## YNiGe3 (Cmmm), r2SCAN structure, axes a < c < b
LAK results
resistivity–mean free path product for transport along a, constant-λ approximation: 15.8 ×10⁻¹⁶ Ω m²
b-axis ρ₀λ figure of merit in the constant-mean-free-path approximation: 57.9 ×10⁻¹⁶ Ω m²
(ρ₀λ)_c, constant mean free path: 17.2 ×10⁻¹⁶ Ω m²
ρ·λ (constant-MFP model, with ρ taken as 3/Tr σ): 21.6 ×10⁻¹⁶ Ω m²

## gas-phase dissociative electron attachment e⁻ + GeMe3(vinyl) → GeMe2(vinyl) + CH3⁻
B2GP-PLYP-D3(BJ)//ωB97X-D3(BJ) results
remark: not checked against measurements
thermochemical reaction threshold ΔE(0 K): 3.39 eV

## bcc Mo asymmetric Σ27 35.4° (1 -4 1)/(-11 -4 5) grain boundary with interstitial C, site ranked 3 of 67 by stability with a machine-learned interatomic potential (1 = most stable), 0.79 solute atoms/nm²
RPBE results
remark: not checked against measurements
segregation energy vs. lowest-energy bulk site in Mo (E_seg < 0: bound): -2.15 eV

## the gas-phase reaction Zn(OMe)2 + HF → ZnF(OMe) + MeOH
ωB97M(2)//PBE0-D3(BJ) results
remark: not checked against measurements
enthalpy of reaction at 298 K: -34.5 kJ mol⁻¹